Crystal, Symmetry, Case, Method, Remark, Isotropic ¹⁷⁷Hf hyperfine coupling a [MHz], Axial ¹⁷⁷Hf hyperfine coupling b (A∥ = a + 2b) [MHz]
monoclinic hafnium dioxide, "P2_1/c, monoclinic", "barium–copper complex (Ba_Hf–Cu_i), charge 0, spin 1/2, about C1 symmetry, nucleus: Hf with 7 O at 2.06 to 2.22 Å and 1 Cu at 2.55 Å, 2.55 Å from the atom with the most spin", DD-PBE0 on HSE06 geometries, hardly checked against measurements for such a metal; the isotropic part lacks core polarization, -5.56, -0.30